amorphous HfO2 with 6.7 OH per nm², reaction Hf(NMe2)4 → HfC8H24N4(H)* (in which the surface's O-H bond parts, with what it took from the surface in brackets; Hf(NMe2)4 = tetrakis(dimethylamido)hafnium) at a full inhibitor layer of CF3C2H4SH (bound by CF3C2H4SH + OH* → C3H4SF3* + H2O; 3.3 per nm²), 1.19 nm² cell, gas at 10 Pa by transition-state theory on ωB97M-V//r²SCAN+rVV10 (remark: not checked against measurements; from a constrained structure, not a true saddle; one patch of a glass that a learned potential made; the product can fall back, so it assumes a further step that takes 1 s; with estimated vibrations) => log10 of the net rate per site in s⁻¹, ignoring competing reactions (150 °C) -3.4, log10 of the net rate per site in s⁻¹, ignoring competing reactions (250 °C) -6.7, log10 of the net rate per site in s⁻¹, ignoring competing reactions (350 °C) -9.0
clean TiN (100) facet, reaction [C6H5O]* + Ru(tmm)(CO)3 → [C6H5O]Ru(tmm)(CO)2* + CO (Ru(tmm)(CO)3 = tricarbonyl(trimethylenemethane)ruthenium) at a full inhibitor layer of phenol (bound by phenol → C6H5O* + ½ H2; 5.6 per nm²), supercell area of 1.78 nm² by r²SCAN+rVV10 (remark: not checked against measurements; from a constrained structure, not a true saddle; other bonds change too) => transition-state energy (relative to the separated reactants) 11.32 eV, activation barrier (from the adsorbed state) 11.73 eV